Computed values

formula	space group	case	functional	result
Pb2Ag5O6	No. 162	Sb atom occupying a Pb lattice site, 1 of 4 replaced	PBE	density of states within about 0.4 eV of the Fermi level 0.100 states/eV per atom
Ti2Zr2CN3	No. 160	neutral N monovacancy (site 2 of 3), 32-atom supercell	r²SCAN	density of states within about 0.4 eV of the Fermi level 0.348 states/eV per atom
CdSnHg2Te4	P4/mmm	-	r²SCAN	density of states within about 0.4 eV of the Fermi level 0.332 states/eV per atom
MoSi3C4	No. 156	P atom occupying a C lattice site (site 4 of 4), 1 of 16 replaced	rSCAN	density of states within about 0.4 eV of the Fermi level 0.251 states/eV per atom
WTaS2Se2	No. 187	Bi atom occupying a Ta lattice site, 1 of 4 replaced	optB88-vdW	density of states within about 0.4 eV of the Fermi level 0.291 states/eV per atom
PtRu2	No. 155	Cu atom occupying a Ru lattice site (next to 6 Pt and 6 Ru), 1 of 16 replaced	LDA	density of states within about 0.4 eV of the Fermi level 1.137 states/eV per atom
Ta5Ge3	Fmmm	neutral Ta vacancy (4-fold site), 32-atom cell	AM05	density of states within about 0.4 eV of the Fermi level 0.384 states/eV per atom
ε-W2C	-	P atom occupying a C lattice site (site 1 of 2), 1 of 9 replaced	PBEsol	density of states within about 0.4 eV of the Fermi level 0.591 states/eV per atom
Si4Ge3C	P-43m	neutral C interstitial, 32-atom cell	GFN1-xTB (tight binding)	density of states within about 0.4 eV of the Fermi level 0.320 states/eV per atom
Al4PbIn	No. 10	-	LDA	density of states within about 0.4 eV of the Fermi level 0.443 states/eV per atom; energy of mixing from InAl2 and PbAl2 in the P-3m1 structure 9.386 meV/atom
ZrTi3N4	C2/m	-	PW91	density of states within about 0.4 eV of the Fermi level 0.404 states/eV per atom
ordered Ba0.5Sr0.5NbO3	No. 123	neutral O monovacancy (site 2 of 3), 30-atom supercell	PBE	density of states within about 0.4 eV of the Fermi level 0.279 states/eV per atom